First-principles data

hybrid DFT (HSE06) predicts that Cd3MnS3Se (Amm2) (+2% biaxial strain in the (001) plane, other dimensions held) has a maximum local spin moment of 4.503 μ_B.